Computed values

## hexagonal Ti3Si3N8 (P-6, no. 174)
GGA-PBE results
mass density: 3.271 g/cc
average nearest-neighbor distance: 1.799 Å
cell length a: 8.080 Å
c-axis lattice parameter: 3.052 Å
mean Ti-site bond distance (CN = 4): 1.908 Å

## monoclinic ordered SnSe0.5Te1.5 (Pm, no. 6)
r²SCAN results
mass density: 5.974 g/cc
average nearest-neighbor distance: 2.842 Å
cell length a: 6.380 Å
unit-cell parameter b: 4.189 Å
c-axis lattice parameter: 7.439 Å
β (conventional cell): 102.2 deg

## cubic Ca3PI3 (Pm-3m, no. 221)
GGA-PBE results
mass density: 3.698 g/cc
average nearest-neighbor distance: 3.102 Å
cell length a: 6.204 Å
mean I-site bond distance (CN = 4): 3.102 Å

## hexagonal MoReTe4 (P-6m2, no. 187)
rev-vdW-DF2 results
mass density: 8.604 g/cc
average nearest-neighbor distance: 2.719 Å
cell length a: 3.588 Å
c-axis lattice parameter: 13.72 Å
mean Te-site bond distance (CN = 3): 2.719 Å